Simulation summary

## Ti2BeB3 (space group Imma)
r²SCAN results
density: 4.15 g/cm³
energy above competing phases: 28 meV/atom
cohesive energy: 6.15 eV/atom
states at Fermi level: 0.25 per eV per atom

## PtRh3Y3LaSbTe3 (space group Amm2, No. 38), temperature: 600, bands: hse06, carriers: holes, doping: 19
AMSET without the carriers' screening of phonons (r2SCAN's bands fitted to HSE06's, with spin-orbit coupling) results
mobility of holes at 600 K by AMSET: 255 cm²/(V s)
mobility of holes at 600 K by AMSET along the second-best axis: 268 cm²/(V s)
share of polar phonons in the pure crystal's scattering of holes at 600 K: 97 %
rate at which polar phonons scatter holes in the pure crystal at 600 K: 26.3 per ps
mobility with 10¹⁹ holes per cm³ at 600 K by AMSET: 186 cm²/(V s)
conductivity with 10¹⁹ holes per cm³ at 600 K by AMSET: 298 S/cm

## CuSe (copper(II) selenide) (space group P-3m1, No. 164)
r2SCAN, from the Fermi surface results
mean plasma frequency: 3.45 eV

## V2SrBaO6 (space group P4/mmm, No. 123), double counting: following, bands: r2scan, kelvin: 600
r2SCAN+DMFT at 600 K, paramagnetic, with an assumed rate for phonons results
remark: with mostly assumed scattering
resistivity at 600 K by DMFT: 78 μΩ cm

## MnKHTe (space group P3m1, No. 156)
r2SCAN+rVV10 results
bulk modulus: 24 GPa

## WS2 (tungsten disulfide) (space group P31m, No. 157), (11-22) surface plane
r2SCAN+rVV10 results
surface energy: 0.56 J/m2

## Cu2HgZn2 (space group I4/mmm)
r2SCAN+rVV10 results
plasma frequency along a: 8.61 eV
plasma frequency along b: 8.61 eV
plasma frequency along c: 8.47 eV
highest plasma frequency of any direction: 8.61 eV

## TaAuAg2Te4 (space group P-42m, No. 111), temperature: 300
Boltzmann equation in r2SCAN+rVV10 results
mean lattice thermal conductivity at 300 K by the Boltzmann equation in r2SCAN: 2.21 W/(m K)
lattice thermal conductivity in its worst direction at 300 K by the Boltzmann equation in r2SCAN: 1.99 W/(m K)
ratio of the best direction's lattice thermal conductivity to the worst's at 300 K by the Boltzmann equation in r2SCAN: 1.34
mean width of the phonons, as a share of their frequency, at 300 K by the Boltzmann equation in r2SCAN: 2.38 %
share of the lattice thermal conductivity that is tunnelling between modes at 300 K by the Boltzmann equation in r2SCAN: 1.82 %